Calculated properties

Compound	Symmetry	Functional	Remark	net spin moment [Bohr magnetons per atom]
Pd₃Ag₂	R3̄m	r²SCAN	the magnetic order is undecided	0.14